Simulation summary

Formula  Space group  Case  Theory  Remark  Average magnitude of the local Rh spin moment (atomic spheres) [μB]
Sn0.938Rh0.062S  Pnma  random alloy  r2SCAN+rVV10  The cell didn't keep the structure that is given, since its layers have bonded to each other (one Rh-S contact between them has closed from 3.23 to 2.38 Å), so its values are those of a distorted form  0.51